crystal, symmetry, theory, result
Rb2HoYSe4, "P2/m, No. 10", r2SCAN+rVV10, "mh* along b 0.51 m_0; m*h,a 0.51 m_0; mh* (⊥ ab plane) 3.5 m_0"
Ba3O(CO4), "I4/mcm, No. 140", r²SCAN, ab-plane hole mass 2.0 m_0; c-axis hole effective mass 0.92 m_0
Fe2SeS, P4mm, r2SCAN+rVV10, ab-plane hole mass 1.4 m_0
Ag2PbGaF8, "P2/m, No. 10", r²SCAN, mh* along [101] 8.1 m_0; mh* along b 29 m_0
Gd2O2(SeO4), I-42m, r²SCAN, ab-plane hole mass 1.6 m_0
La3(SeO3)4F, "P6_3mc, No. 186", r²SCAN, ab-plane hole mass 26 m_0; c-axis hole effective mass 4.5 m_0
C20H24Cl2N8Ru, I4, r2SCAN+rVV10, c-axis hole effective mass 14 m_0
Ba6AmCl2F12, "P-6, No. 174", r²SCAN, c-axis hole effective mass 39 m_0
perovskite MnVO3, "Pnma, No. 62", r2SCAN+U, "mh* along b 3.1 m_0; m*h,a 4.2 m_0; c-axis hole effective mass 10 m_0"
ZnB2S4O16, "P2_1/c, No. 14", r²SCAN, effective hole mass along a direction tilted 8° from the normal to the b–c plane 7.2 m_0; mh* along b 9.8 m_0; mh* (8° from c) 40 m_0
CaLaO2I, "P2_1/m, No. 11", r2SCAN+rVV10, mh* along b 1.8 m_0; hole effective mass at 4° from the c* axis 2.9 m_0; hole effective mass at 4° from the a axis 20 m_0
Cs2Na2ThO4, "C2/m, No. 12", r²SCAN, hole effective mass at 8° from the c* axis 3.0 m_0; hole effective mass at 8° from the a axis 16 m_0; mh* along b 18 m_0
C22H16N2O14, "P-1, No. 2", r2SCAN+rVV10, hole eff. mass (15° from [111]) 13 m_0; hole eff. mass (19° from [1−10]) 25 m_0
Ba2NBr, R-3m, r2SCAN+rVV10, ab-plane hole mass 1.7 m_0; c-axis hole effective mass 2.6 m_0
Cs2Li3FeO4, Ibam, r2SCAN+U, "mh* along b 20 m_0; m*h,a 27 m_0; c-axis hole effective mass 43 m_0"
CoGa2S4, "I-42m, No. 121", r²SCAN, ab-plane hole mass 4.3 m_0; c-axis hole effective mass 2.8 m_0
CeMnAsO, P4/nmm, r²SCAN, ab-plane hole mass 6.7 m_0
Hg(SeH)Br, Cm, r2SCAN+rVV10, mh* along b 0.37 m_0; hole eff. mass (10° from [101]) 1.0 m_0; hole eff. mass (6° from [10−1]) 19 m_0
double perovskite Sr2MgMoO6, "P2_1/c, No. 14", r²SCAN, "mh* along b 2.0 m_0; m*h,a 2.0 m_0; mh* (⊥ ab plane) 4.7 m_0"
Mg3SnCl8, "R-3m, No. 166", r2SCAN+rVV10, ab-plane hole mass 1.2 m_0; c-axis hole effective mass 7.5 m_0
K3NaH4, "Cmmm, No. 65", r²SCAN, "mh* along b 2.4 m_0; c-axis hole effective mass 2.5 m_0; m*h,a 6.2 m_0"
TlPtF6, "R-3, No. 148", r²SCAN, ab-plane hole mass 19 m_0
C14H12Fe2N2O6, "P2_1/c, No. 14", r2SCAN+rVV10, mh* along b 18 m_0; effective hole mass along a direction tilted 8° from the normal to the b–c plane 24 m_0; mh* (8° from c) 35 m_0
SrO2, "Immm, No. 71", r²SCAN, "m*h,a 1.2 m_0; mh* along b 1.2 m_0; c-axis hole effective mass 3.2 m_0"